{"formula": "Ca2Al2O5", "sg": "Ima2", "case": "(110) surface", "xc": "r2SCAN meta-GGA", "remark": "may be polar", "surface energy σ [J/m²]": 2.32}
{"formula": "Zr2Be2Tl", "sg": "Cmmm", "case": "(041)-oriented surface", "xc": "r2SCAN meta-GGA", "surface energy σ [J/m²]": 1.89}
{"formula": "K3Ta(O2)4", "sg": "I-42m", "case": "(101) surface", "xc": "r2SCAN meta-GGA", "remark": "perhaps lowered by a distortion", "surface energy σ [J/m²]": 0.60}
{"formula": "ordered In1.5Al0.5Cl3", "sg": "Cmc2_1", "case": "(021)-oriented surface", "xc": "r2SCAN+rVV10", "surface energy σ [J/m²]": 0.16}
{"formula": "Hg6Si2O7", "sg": "C2/m", "case": "(10-1) surface", "xc": "r2SCAN meta-GGA", "surface energy σ [J/m²]": 0.43}
{"formula": "FeB2", "sg": "Pnma", "case": "(100) surface, no spin", "xc": "r2SCAN meta-GGA", "surface energy σ [J/m²]": 2.85}
{"formula": "Fe5Co6Al", "sg": "I4/mmm", "case": "(114) surface", "xc": "r2SCAN meta-GGA", "surface energy σ [J/m²]": 2.83}
{"formula": "ordered Mg0.2Hg0.8Te", "sg": "I-4m2", "case": "(100)-oriented surface", "xc": "r2SCAN meta-GGA", "surface energy σ [J/m²]": 0.20}
{"formula": "Ba3In2P4", "sg": "C2/c", "case": "(001) surface", "xc": "r2SCAN+rVV10", "surface energy σ [J/m²]": 0.68}
{"formula": "Sc4Ni2C5", "sg": "Pmm2", "case": "(120)-oriented surface, spin-paired calculation", "xc": "r2SCAN meta-GGA", "surface energy σ [J/m²]": 1.99}
{"formula": "Pr2Pd3Ge5", "sg": "Ibam", "case": "(010)-oriented surface", "xc": "r2SCAN meta-GGA", "surface energy σ [J/m²]": 1.12}
{"formula": "paraelectric LiTaO3", "case": "(01-15)-oriented surface", "xc": "r2SCAN meta-GGA", "remark": "perhaps lowered by a distortion", "surface energy σ [J/m²]": 1.19}